First-principles data

* Q³ α-cristobalite SiO2(101) surface (4.9 SiOH nm⁻²), band of the O-H stretch of hydrogen-bonded OH bonded to Hf and Si (one mode per cell) at the reacting site before the step O-HfCl3* + MeOH → O-HfCl2(OMe)* + HCl (earlier: HfCl4 binds at O-H and loses Cl as HCl), cell area 1.6 nm²: r2SCAN+rVV10 avg. bond length (stretching bonds) 0.978 angstrom, k_∥ (Cartesian, interatomic, along the bond) 42.9 eV/Å², H···O hydrogen-bond length 2.15 angstrom